Task: estimate the hybrid DFT (HSE06) result for tetragonal PbTe$_3$ (P4/nmm).
Answer: calculated band gap 0.00 eV

Task: estimate the HSE12 result for Ge substituting for In (site 1 of 2) in Y3Sc3In2N8 (Pm) (1 in 4).
Answer: calculated widest gap near the Fermi level 0.772 eV, calculated gap between filled and empty levels 0.594 eV, net spin moment of the cell 1 μB and largest spin moment on one atom 0.323 μB

Q: What does DFT (r2SCAN) give for the (001) surface of monoclinic K$_2$TiBr$_4$I$_2$ (C2/m) (film thickness 12.5 Å)?
A: The surface energy is 0.07 J/m2.

Task: estimate the hybrid DFT (HSE06) result for a neutral Au-on-Ag antisite in Au3Ag2Bi3 (P63/mcm) (32-atom cell).
Answer: density of states within about 0.4 eV of the Fermi level 0.337 states/eV per atom

Q: What does DFT-PBEsol give for the (110) surface of tetragonal Ti$_3$WNi$_2$ (P4/mmm) (film thickness 6.6 Å)?
A: The surface energy is 2.34 J/m2.

Task: estimate the HSE06+D3 result for a nanosheet of monoclinic GaBNP (C2/m) (5-layer slab).
Answer: electron affinity 3.72 eV

Task: estimate the WC result for Zn substituting for Ga (next to 4 Cu, 4 Ga and 2 Pd) in Pd2Cu3Ga8 (Cmmm) (1 in 16) (remark: doubtful: it includes the strain energy of another functional's geometry).
Answer: substitution energy 0.07 eV

Q: What does hybrid DFT (HSE06) give for hexagonal MoRu$_3$ (P6$_3$/mmc)?
A: The bulk modulus is 343 GPa.

Q: What does DFT-PBEsol give for the Zr$_{\mathrm{V}}$ defect (next to 4 Al, 1 Mn and 9 V) in tetragonal V$_4$MnAl (P4/mmm) (substituted fraction x = 1/16)?
A: The density of states within about 0.4 eV of the Fermi level is 1.041 states/eV per atom.

Q: What does DFT (r2SCAN) give for the Sn$_{\mathrm{Si}}$ defect (site 3 of 3) in 5H-CaAlSi (P$\bar{6}$m2) (substituted fraction x = 1/20)?
A: The substitution energy is 0.23 eV.

Task: estimate the DFT (r2SCAN) result for hexagonal CaYPd$_4$Al$_2$ (P$\bar{6}$m2).
Answer: density of states within about 0.4 eV of the Fermi level 0.475 states/eV per atom

Task: estimate the DFT-PBEsol result for a (100) surface slab of Y$_2$Au$_2$Pb (thickness ≈ 8 Å, Ag substituted for the outermost Au).
Answer: work function 3.50 eV

Task: estimate the DFT (r2SCAN) result for a neutral Pt-on-Sn antisite in La2Pt3Sn (P63/mmc) (36-atom cell, from the pure elements).
Answer: formation energy 0.15 eV

Task: estimate the DFT-PBEsol result for monoclinic Mg$_2$CdHgSe$_4$ (Cm) (remark: doubtful).
Answer: static dielectric constant 10.9

Q: What does PET-OMat-S (machine-learned potential) give for the (110) surface of monoclinic W$_5$Mo (C2/m) (film thickness 9.0 Å)?
A: The surface energy is 3.52 J/m2.

Q: What does vdW-DF3-opt2 give for a nanosheet of orthorhombic WMoS$_2$Se$_2$ (Pmc2$_1$) (layer count 1)?
A: The hole mass (harmonic mean over directions) is 0.513 m_e.

Q: What does DFT (LDA) give for the (11$\bar{2}$0) surface of trigonal Na$_2$CdSTe (P3m1) (film thickness 9.1 Å) (remark: doubtful: it includes the strain energy of another functional's geometry)?
A: The surface energy is 0.44 J/m2.

Q: What does DFT (r2SCAN) give for the (0001) surface of ZnIr2Sn2 (P-3m1) (11.0 Å film)?
A: The mean distance to the nearest neighbour is 2.674 Å, the distance between the film's outermost nuclei is 9.149 Å and the shortest distance between two atoms is 2.654 Å.

Q: What does HSEsol give for Mo3Al8 (C2/m) (remark: doubtful)?
A: The calculated smallest direct gap is 0.539 eV.

Q: What does hybrid DFT (HSE06) give for the (110) surface of K2NaCrF6 (Fm-3m) (11.7 Å film)?
A: The surface energy is 0.47 J/m2.

Task: estimate the hybrid DFT (HSE06) result for the Fe$_{\mathrm{Ni}}$ defect in rhombohedral CoNi$_2$CuAl$_4$ (R$\bar{3}$m) (substituted fraction x = 1/8).
Answer: substitution energy 1.68 eV

Q: What does TM give for a (001) surface slab of Tl$_2$ZrBr$_6$ (roughly 12 angstroms thick, using the ordered phase's crystallographic axes)?
A: The ionization potential is 6.53 eV.

Q: What does r2SCAN+SOC give for the Sn$_{\mathrm{i}}$[0] defect in tetragonal CaSn$_2$Sb (P4/mmm) (32-atom simulation cell)?
A: The density of states within about 0.4 eV of the Fermi level is 0.396 states/eV per atom.

Task: estimate the DFT-PBEsol result for the B$_{\mathrm{C}}$ defect (site 3 of 3) in rhombohedral Si$_3$C (R3) (substituted fraction x = 1/12) (remark: doubtful).
Answer: net spin moment of the cell 0.383 μB and largest spin moment on one atom 0.020 μB